Calculated properties

Task: estimate the r²SCAN + spin-orbit coupling result for PtSO4 [I222].
Answer: valence-band spin splitting 19 meV, valence-band spin-splitting strength α_v 0.10 eV Å, SOC-induced conduction-band spin splitting 9 meV and linear spin-splitting coefficient of the conduction band 0.16 eV Å

Q: What does r²SCAN + spin-orbit coupling give for CdP2 [I4122]?
A: The valence-band spin splitting is 11 meV and the SOC-induced conduction-band spin splitting is 0.00 meV.

Task: estimate the r²SCAN + spin-orbit coupling result for Rb6InP3S14 [C2/c].
Answer: valence-band spin splitting 0.00 meV, valence-band spin-splitting strength α_v 0.00 eV Å, SOC-induced conduction-band spin splitting 0.00 meV and linear spin-splitting coefficient of the conduction band 0.00 eV Å

Q: What does r²SCAN + spin-orbit coupling give for IrSbS [Pca21]?
A: The valence-band spin splitting is 89 meV, the SOC-induced conduction-band spin splitting is 11 meV and the linear spin-splitting coefficient of the conduction band is 0.25 eV Å.